crystal; space group; case; method; remark; cleavage energy [J/m2]
AlIn2Se3; P1; sheet, 1 layer; r²SCAN+D3(BJ); -; 0.25
orthorhombic SiP2; Pnma; sheet, 1 layer; r²SCAN+D3(BJ); -; 0.36
PbClI; P3m1; sheet, 4L; r²SCAN+rVV10; -; 0.19
SnGeBi4Te8; P2/m; sheet, 1 layer; rVV10; -; 0.42
bismoclite (BiOCl); -; sheet, 1-layer; r²SCAN+D3(BJ); -; 0.42
BiSb5SeTe8; Cm; sheet, 2L; r²SCAN+D3(BJ); -; 0.30
ZrPt2S2Se4; Cm; sheet, 1-layer; r²SCAN+D3(BJ); -; 0.40
BiSbSeTe2; Cm; sheet, 2L; rev-vdW-DF2; -; 0.37
Sn4Ge4Se5Te3; Pm; sheet, 1-layer; r²SCAN+rVV10; doubtful: the cells may differ in a second way, such as a distortion that only some of them made, so their differences needn't come from the stated change; 0.57
AsSeCl; P63mc; sheet, 5 layers; r²SCAN+D4; -; 0.43
Ga2SeS; P2/m; sheet, 2L; rVV10; -; 0.33
Mg2VI6; C2/m; sheet, 2L; r²SCAN+D3(BJ); -; 0.21
SiSe; Cmc2_1; sheet, 3L; r²SCAN+D3(BJ); -; 0.29
AsNbO4; P-1; sheet, 1 layer; r²SCAN+D3(BJ); -; 0.26
Sn3GeS4Se4; Pm; sheet, 1-layer; PET-OMat-S+D3(BJ) (machine-learned potential); -; 0.33
InSiS3; C2/m; sheet, 1-layer; r²SCAN+D3(BJ); -; 0.29